Calculated properties

optPBE-vdW predicts that a neutral Co vacancy (V_{Co}) in tetragonal Fe4CoPd2Ni in #123 (32-atom cell) has a near-Fermi-level density of states (DOS, window half-width ≈ 0.4 eV) of 0.894 states/eV per atom, a spin polarization around the Fermi energy of -45.25 %, a total spin moment per cell of 53.03 Bohr magnetons and a largest single-site spin moment (m_max) of 2.748 Bohr magnetons.